Calculated properties

When the reaction Ti(CH3CH(CH3)OH)(CH3CH(CH3)O)2(NH)* → Ti(CH3CH(CH3)O)2(NH)* + CH3CH(CH3)OH* on N/Ti-terminated TiN(100) is calculated with rev-vdW-DF2 (remark: this method puts whole depositions too far uphill), the ΔrE for separately adsorbed species is 0.44 eV.

We ran r²SCAN+rVV10 on bis(ethylcyclopentadienyl)ruthenium adsorbed on a full inhibitor layer of pentanenitrile (bound by BuCN → C5H8N* + ½ H2; 2.5 per nm²), less one molecule per cell, on Ru (0001), bare (cell footprint 1.57 nm²) (remark: not checked against measurements) and found that its molecular adsorption energy (negative if bound) is -0.92 eV.